DFT results

LDA run on zinc-blende InP [F-43m] finished: calculated E_g (direct) = 0.191 eV [experiment: band gap 1.35 eV (300 K)]
PBE+rVV10L run on MoTaS4 [P-6m2], neutral H_i, 24-atom cell, from the pure elements (remark: doubtful: it includes the strain energy of another functional's geometry) finished: formation energy E_f = -0.4 eV